DFT-PBEsol gives La3Pd4Cu4 [Immm] (under uniaxial strain of +1.5% in the [100] direction, other dimensions fixed) a density of states within about 0.4 eV of the Fermi level of 0.457 states/eV per atom, an energy relative to the unstrained cell of 2.007 meV/atom and a uniaxial stress, positive in tension of 2.276 GPa.
hybrid DFT (HSE06) gives IrSi [Pmmn] a calculated band gap of 0.00 eV.
DFT (r2SCAN) gives V4Re3 [I4/mmm] a density of states within about 0.2 eV of the Fermi level of 0.506 states/eV per atom.
PET-MAD-S 1.6 (machine-learned potential) predicts that In4C3 [R-3m] (+4.5% uniaxial strain along [11-20]) has a volume of 17.3 Å³ per atom.
DFT-PBEsol gives FrLiHgSe2 [I-4m2] a lowest optical phonon at the zone centre (negative if imaginary) of 39.97 cm⁻¹, an onset of strong absorption (10 per μm) of 2.041 eV, a reflectance at 589 nm of 28.93 %, a refractive index at 589 nm of 3.214, an extinction coefficient at 589 nm of 0.576 and a refractive index at 193 nm of 1.551.
DFT-PBEsol predicts that ScAgSe2 [R-3m] has a calculated smallest direct gap of 1.280 eV.
Measurements on W (Im-3m) find a band gap of 0 eV (a metal, no gap). HSEsol gives body-centered cubic W a calculated band gap of 0.00 eV.
DFT (LDA) gives RuAl3 [P63/mmc] ((11-20) plane strained biaxially by -2%) a density of states within about 0.2 eV of the Fermi level of 0.279 states/eV per atom.
evGW0@r2SCAN gives Hf2ZrGeO8 [C2/m] a calculated smallest direct gap of 4.450 eV.
DFT (r2SCAN) gives Ga5As2Sb3 [R3m] ((0001) plane strained biaxially by -0.75%) a volume of 26.1 Å³ per atom.
GFN1-xTB (tight binding) predicts that Ti2Pt3S3Se7 [P3m1] (applied [11-20]–[1-100] shear of +1.8%) has a density of states within about 0.4 eV of the Fermi level of 0.855 states/eV per atom.
DFT (r2SCAN) predicts that Y3Cu4Ge4 [Immm] (uniaxial strain ε = +1.5% along [001]) has a longest distance from Cu to its first shell of neighbours of 2.621 Å and a mean transverse strain of -0.284 %.
HSE06+D3 gives SiBr3At [Pmn21] a calculated smallest direct gap of 4.335 eV and a hole mass (harmonic mean over directions) of 1.670 m_e.
MACE-MPA-0+D3(BJ) (machine-learned potential) predicts that GaAlN2 [P-3m1] has a volume of 10.4 Å³ per atom.
revTPSS gives Ti3C2N [Immm] (remark: doubtful: it includes the strain energy of another functional's geometry) a formation energy of -1.30 eV per atom.
r2SCAN+D3(BJ) gives C8H10N2 [P21/c] (at 6 GPa) a lattice constant a of 6.039 Å, a lattice constant b of 6.175 Å, a lattice constant c of 8.101 Å, a density of 1.614 g/cm³, a mean distance to the nearest neighbour of 1.100 Å and a shortest distance from C to its first shell of neighbours of 1.086 Å.